Simulation summary

crystal & symmetry & theory & shear modulus [GPa] & Young's modulus [GPa] \\
\hline
V3(PO4)2 & P4332 & DFT-r2SCAN & 93 & 229 \\
trigonal CuLuS2 & P3m1 & DFT-PBEsol & 40 & 104 \\
rhombohedral Sr5O4 & R-3m & r2SCAN+rVV10 & 25 & 67 \\
Na2PdPtIn & Imm2 & r2SCAN+rVV10 & 22 & 59 \\